DFT-LDA predicts that SnFeGe [Ima2] (no spin) (remark: doubtful) has a DOS within ~0.4 eV of E$_F$ of 0.952 states/eV per atom. optB88-vdW gives ZrTaAlC [P$\bar{3}$m1] a DOS within ~0.4 eV of E$_F$ of 0.367 states/eV per atom. GFN1-xTB (tight binding) predicts that Si$_2$CGe [P3m1] (at 16 GPa) has a DOS within ~0.4 eV of E$_F$ of 0.254 states/eV per atom. DFT (PBEsol) gives Ti$_3$AlC$_2$ MAX phase a DOS within ~0.4 eV of E$_F$ of 0.320 states/eV per atom.